Task: estimate the TM result for the (10-11) surface of Bi2Sn4P in R-3m (thickness t = 11.0 Å).
Answer: density of states N(E) averaged over approximately E_F ± 0.2 eV 0.442 states/eV per atom

Q: What does rMGGAC give for a thin film exposing the (110) face of RhW (film thickness ~8 Å, {100}-oriented with respect to the parent cubic axes)?
A: The density of states N(E) averaged over approximately E_F ± 0.2 eV is 0.957 states/eV per atom.